Computed values

| Compound | Symmetry | System | Theory | Remark | Result |
|---|---|---|---|---|---|
| vanadium aluminum carbide | P6_3/mmc, no. 194 | (0001) face, MAX-phase structure, 26.2 Å slab, relaxed in the 1×1 cell, cut between atomic planes 2.15 Å apart, with V outermost on one side and Al on the other, on the side cut with Al outermost, for the V atom 2.15 Å below the outermost atom | r2SCAN meta-GGA | r2SCAN probably overstates the clean faces' magnetism | outward relaxation relative to the bulk-terminated position 0.00 Å; lateral atomic relaxation from the bulk-truncated position 0.00 Å; Bader charge 1.02 e; nearest V–C separation 2.007 Å; magnetic moment on the atom 0.00 μ_B |
| tungsten | Im-3m, no. 229 | [0-11] step (for a miscut toward (100)) on the (211) surface, unreconstructed, one layer high, from the vicinal (833) surface with terraces 10.0 Å wide, mean over the W atoms with 12 neighbours within 3.28 Å | DFT (PBEsol) | - | outward displacement from the bulk position normal to the vicinal surface 0.02 Å; average bond length change relative to bulk -0.7 %; centre of gravity of the occupied d states referenced to the Fermi energy -2.71 eV |
| rhenium | P6_3/mmc, no. 194 | (11-20) face, 16.5 Å slab, relaxed in the 1×1 cell, cut between atomic planes 1.38 Å apart, for the outermost Re atom | r2SCAN meta-GGA | in r2SCAN the structure is unstable, or nearly so, even before it's strained | outward relaxation relative to the bulk-terminated position -0.15 Å; lateral atomic relaxation from the bulk-truncated position 0.11 Å; Bader charge -0.09 e; nearest-neighbor Re-Re distance 2.523 Å |
| molybdenum | Im-3m, no. 229 | (210) face, 15.5 Å slab, relaxed in the 1×1 cell, cut between atomic planes 0.70 Å apart, for the Mo atom 1.24 Å below the outermost atom | r2SCAN meta-GGA | r2SCAN probably overstates the clean faces' magnetism | outward relaxation relative to the bulk-terminated position -0.04 Å; lateral atomic relaxation from the bulk-truncated position 0.06 Å; Bader charge -0.06 e; nearest-neighbor Mo-Mo distance 2.656 Å |
| nickel | Fm-3m, no. 225 | [11-2]-oriented open step edge on the (111) face, unreconstructed, one layer high, from the vicinal (465) surface with terraces 12.2 Å wide, for the Ni atom with 11 neighbours within 2.94 Å | DFT (PBEsol) | - | outward displacement from the bulk position normal to the vicinal surface 0.04 Å; average bond length change relative to bulk -0.1 %; centre of gravity of the occupied d states referenced to the Fermi energy -2.01 eV; magnetic moment on the atom 0.64 μ_B |
| nickel monoaluminide | Pm-3m, no. 221 | (210) face, 15.4 Å slab, relaxed in the 1×1 cell, cut between atomic planes 0.64 Å apart, with Ni outermost on one side and Al on the other, on the side cut with Ni outermost, for the Al atom 1.74 Å below the outermost atom | r2SCAN meta-GGA | r2SCAN probably overstates the clean faces' magnetism | outward relaxation relative to the bulk-terminated position 0.01 Å; lateral atomic relaxation from the bulk-truncated position 0.05 Å; Bader charge 1.85 e; nearest Al–Ni separation 2.353 Å |
| cobalt | Fm-3m, no. 225 | step-edge kink (close-packed B step with triangular microfacets) on the (111) facet, unreconstructed, from the vicinal (13 15 7) surface with kinks 8.6 Å apart and terraces 7.1 Å wide, mean over the Co atoms with 11 neighbours within 2.94 Å | DFT (PBEsol) | - | outward displacement from the bulk position normal to the vicinal surface 0.04 Å; average bond length change relative to bulk -0.3 %; centre of gravity of the occupied d states referenced to the Fermi energy -2.23 eV; magnetic moment on the atom 1.62 μ_B |
| aluminum | Fm-3m, no. 225 | step-edge kink (close-packed B step with triangular microfacets) on the (111) facet, unreconstructed, from the vicinal (13 15 7) surface with kinks 9.9 Å apart and terraces 8.2 Å wide, for the Al atom with 6 neighbours within 3.41 Å | DFT (PBEsol) | - | outward displacement from the bulk position normal to the vicinal surface -0.08 Å; average bond length change relative to bulk -2.4 % |
| BeCu | Pm-3m, no. 221 | (111) face, 15.4 Å slab, relaxed in the 1×1 cell, cut between atomic planes 0.77 Å apart, with Cu outermost on one side and Be on the other, on the side cut with Cu outermost, for the Cu atom 1.26 Å below the outermost atom | r2SCAN meta-GGA | - | outward relaxation relative to the bulk-terminated position 0.09 Å; lateral atomic relaxation from the bulk-truncated position 0.00 Å; Bader charge -1.14 e; nearest Cu–Be separation 2.263 Å |
| silica | P3_121, no. 152 | (10-10) face, α-quartz structure, 17.0 Å slab, relaxed in the 1×1 cell, a corrugated cut whose sides interlock by 1.15 Å, with O outermost on both sides, on one of the slab's two faces, for the Si atom 0.77 Å below the outermost atom | r2SCAN meta-GGA | the slab may have begun to change phase, so it may depend on the thickness; may depend on the slab's thickness | outward relaxation relative to the bulk-terminated position 0.91 Å; lateral atomic relaxation from the bulk-truncated position 1.04 Å; Bader charge 3.08 e; nearest Si–O separation 1.512 Å |
| tin dioxide | P4_2/mnm, no. 136 | (100) face, rutile-type structure, 19.0 Å slab, relaxed in the 1×1 cell, cut between atomic planes 0.53 Å apart, with O outermost on both sides, for the O atom 1.90 Å below the outermost atom | r2SCAN meta-GGA | - | outward relaxation relative to the bulk-terminated position 0.09 Å; lateral atomic relaxation from the bulk-truncated position 0.12 Å; Bader charge -1.27 e; nearest O–Sn separation 2.041 Å |
| tantalum nitride | Fm-3m, no. 225 | (110) face, 15.5 Å slab, relaxed in the 1×1 cell, a cut that shares one atomic plane's atoms between the two sides, with N outermost on one side and Ta on the other, on the side cut with Ta outermost, for the outermost N atom | r2SCAN meta-GGA | in r2SCAN the structure is unstable, or nearly so, even before it's strained; may depend on the slab's thickness; r2SCAN probably overstates the clean faces' magnetism; the clean faces are a reconstruction, which may need heat to form; the slab may have begun to change phase, so it may depend on the thickness; the slab has begun to turn into another phase | outward relaxation relative to the bulk-terminated position 1.37 Å; lateral atomic relaxation from the bulk-truncated position 2.55 Å; Bader charge -1.64 e; nearest N–Ta separation 2.076 Å |
| aluminum nitride | F-43m, no. 216 | (111) face, 20.2 Å slab, relaxed in the 1×1 cell, cut between atomic planes 1.89 Å apart, with Al outermost on one side and N on the other, on the side cut with N outermost, for the outermost N atom | r2SCAN meta-GGA | may depend on the slab's thickness | outward relaxation relative to the bulk-terminated position -0.22 Å; lateral atomic relaxation from the bulk-truncated position 1.78 Å; Bader charge -1.91 e; nearest N–Al separation 1.829 Å; magnetic moment on the atom 0.42 μ_B |
| CoSi2 | Fm-3m | (210) surface, fluorite-type structure, 15.4 Å slab, relaxed in the 1×1 cell, cut between atomic planes 0.59 Å apart, with Co outermost on one side and Si on the other, on the side cut with Si outermost, for the Si atom 1.02 Å below the outermost atom | r2SCAN meta-GGA | r2SCAN probably overstates the clean faces' magnetism | outward relaxation relative to the bulk-terminated position 0.05 Å; lateral atomic relaxation from the bulk-truncated position 0.05 Å; Bader charge 0.30 e; nearest Si–Co separation 2.317 Å |
| aluminum antimonide | F-43m, no. 216 | (111) face, 21.4 Å slab, relaxed in the 1×1 cell, cut between atomic planes 2.67 Å apart, with Al outermost on one side and Sb on the other, on the side cut with Sb outermost, for the Al atom 0.79 Å below the outermost atom | r2SCAN meta-GGA | the clean faces are a reconstruction, which may need heat to form; may depend on the slab's thickness | outward relaxation relative to the bulk-terminated position 0.03 Å; lateral atomic relaxation from the bulk-truncated position 0.00 Å; Bader charge 1.73 e; nearest Al–Sb separation 2.642 Å; magnetic moment on the atom 0.01 μ_B |
| TiN | Fm-3m | A step (close-packed, with a square microfacet) on the Ti-ended (111) surface, unreconstructed, one layer high, from the vicinal (335) surface with terraces 9.5 Å wide, lowest-energy edge termination in PBEsol at midway chemical potentials, whose least coordinated atom is N with 3 neighbours, with 1.3 more N atoms per period than the crystal and its terraces would have, for the N atom with 5 neighbours within 2.53 Å | DFT (PBEsol) | - | outward displacement from the bulk position normal to the vicinal surface 0.04 Å; average bond length change relative to bulk -2.0 % |
| SnAu | P6_3/mmc, no. 194 | (10-10) face, NiAs-type structure, 18.9 Å slab, relaxed in the 1×1 cell, cut between atomic planes 1.26 Å apart, with Sn outermost on both sides, for the outermost Sn atom | r2SCAN meta-GGA | - | outward relaxation relative to the bulk-terminated position -0.21 Å; lateral atomic relaxation from the bulk-truncated position 0.00 Å; Bader charge 0.58 e; nearest Sn–Au separation 2.846 Å |
| molybdenum diselenide | P6_3/mmc, no. 194 | (0001) face, 2H polytype, 26.2 Å slab, relaxed in the 1×1 cell, cut between atomic planes 3.24 Å apart, with Se outermost on both sides, for the outermost Se atom | r2SCAN+rVV10 | - | outward relaxation relative to the bulk-terminated position 0.00 Å; lateral atomic relaxation from the bulk-truncated position 0.00 Å; Bader charge -0.52 e; nearest Se–Mo separation 2.528 Å |
| LiNbO3 | R3c | (10-10) surface, LiNbO3-type structure, 13.3 Å slab, relaxed in the 1×1 cell, cut between atomic planes 1.13 Å apart, with O outermost on both sides, on one of the slab's two faces, for the O atom 1.07 Å below the outermost atom | r2SCAN meta-GGA | a lower magnetic state may have been missed; a lower structure may be missing; may depend on the slab's thickness | outward relaxation relative to the bulk-terminated position 0.15 Å; lateral atomic relaxation from the bulk-truncated position 0.63 Å; Bader charge -1.22 e; nearest O–Nb separation 1.929 Å |
| FeAl | Pm-3m | (111) surface, 16.4 Å slab, relaxed in the 1×1 cell, cut between atomic planes 0.82 Å apart, with Fe outermost on one side and Al on the other, on the side cut with Fe outermost, for the Al atom 0.57 Å below the outermost atom | r2SCAN meta-GGA | a lower, probably false magnetic state was set aside | outward relaxation relative to the bulk-terminated position 0.00 Å; lateral atomic relaxation from the bulk-truncated position 0.00 Å; Bader charge 1.67 e; nearest Al–Fe separation 2.387 Å |
| SnCu3 | Pmmn, no. 59 | (011) face, D0a structure, axes b < c < a, 16.0 Å slab, relaxed in the 1×1 cell, cut between atomic planes 0.61 Å apart, with Cu outermost on both sides, for the Cu atom 1.26 Å below the outermost atom | r2SCAN meta-GGA | - | outward relaxation relative to the bulk-terminated position -0.11 Å; lateral atomic relaxation from the bulk-truncated position 0.16 Å; Bader charge -0.12 e; nearest-neighbor Cu-Cu distance 2.508 Å |
| TiRu | Pm-3m, no. 221 | (111) face, 15.9 Å slab, relaxed in the 1×1 cell, cut between atomic planes 0.89 Å apart, with Ti outermost on one side and Ru on the other, on the side cut with Ru outermost, for the Ti atom 0.68 Å below the outermost atom | r2SCAN meta-GGA | r2SCAN probably overstates the clean faces' magnetism | outward relaxation relative to the bulk-terminated position -0.04 Å; lateral atomic relaxation from the bulk-truncated position 0.00 Å; Bader charge 1.27 e; nearest Ti–Ru separation 2.596 Å; magnetic moment on the atom 0.17 μ_B |
| trinickel silicide | Pm-3m, no. 221 | (111) face, L12 structure, 16.0 Å slab, relaxed in the 1×1 cell, cut between atomic planes 2.00 Å apart, with Ni and Si outermost on both sides, for the outermost Si atom | r2SCAN meta-GGA | r2SCAN probably overstates the clean faces' magnetism | outward relaxation relative to the bulk-terminated position -0.01 Å; lateral atomic relaxation from the bulk-truncated position 0.00 Å; Bader charge 0.27 e; nearest Si–Ni separation 2.449 Å; magnetic moment on the atom 0.01 μ_B |